diffusion of the pair of substitutional Mo and a vacancy on Ti sites along the (011) twin boundary in C54 TiSi2, lattice parameters labelled so that a < b < c by r²SCAN (remark: not checked against measurements) → defect segregation energy, E_seg, from the TiSi2 bulk to the boundary (negative for attraction) -0.41 eV